Computed values

When C14H4Se12 [P-1] is calculated with GW (G₀W₀@r2SCAN), the computed direct band gap is 2.365 eV.
We ran GGA-PBEsol on SrAuO<sub>2</sub> (strontium gold oxide) [Cmmm, orthorhombic] and found that its bulk modulus B<sub>0</sub> is 100 GPa.
We ran r²SCAN on intermetallic Au<sub>2</sub>AgPd<sub>2</sub>Zn<sub>2</sub> [C2/m, monoclinic] and found that its ΔE<sub>f</sub> is -0.3 eV/atom.
We ran HSE on NaCaIrH<sub>6</sub> (sodium calcium iridium hydride) [P4/nmm, tetragonal] (-0.8% (001) biaxial strain) and found that its cell volume per atom is 11 A^3/atom.